First-principles data

r2SCAN+rVV10 predicts that the band of the bend of SiH bonded to three Si (the higher in wavenumber of 2 such; 2 modes per cell) at the reacting site after the step Ge2H6(g) → GeH3* + GeH3* (at two bonded surface atoms (bare Ge and bare Ge)) on Si(110) surface with all other sites capped by H (lateral cell size 1.3 nm²) (remark: the product may have lower forms) has an intensity-weighted ⟨ν̃_harm⟩ of 653 cm^-1 and a harmonic vibrational frequency upon H-to-D isotopic substitution of 480 cm^-1.

RPBE at r2SCAN's lattice predicts that the point defect N_O in MgO (magnesium monoxide) (charge +4, Cs symmetry, local vibrational mode: the 3rd highest of 4, mainly a stretch of Mg-N) (remark: its lab check passed, but had no case like this; may lie within the host's longitudinal optical band) has an ω_harm of 730 cm^-1.